{"formula": "SiGe(001)–Yb3Si5 interface", "xc": "r²SCAN with HSE06 band edges", "n-type SBH [eV]": 0.309, "p-type SBH [eV]": 0.725}
{"formula": "InGaAs2(001)–Cu interface", "xc": "r²SCAN with HSE06 band edges", "remark": "this method failed a lab check: a barrier's change between two contacts on one III–V crystal; this method failed a lab check: a barrier's change between two nitrides or other such compounds on Si or Ge", "n-type SBH [eV]": 0.00140, "p-type SBH [eV]": 0.518}
{"formula": "Pm-3m HoMg(110) contact on C2/c Ba2ZnO3(001)", "xc": "r²SCAN+rVV10 with HSE06 band edges", "remark": "this method failed a lab check: a barrier's change between two metals on one substrate; 4f levels left out", "n-type SBH [eV]": 0.295, "p-type SBH [eV]": 4.17}
{"formula": "Fm-3m YSb(100) contact on I-42d AgGaSe2(101)", "xc": "r²SCAN+rVV10 with HSE06 band edges", "remark": "this method failed a lab check: a barrier's change between two metals on one substrate", "n-type SBH [eV]": 0.467, "p-type SBH [eV]": 0.922}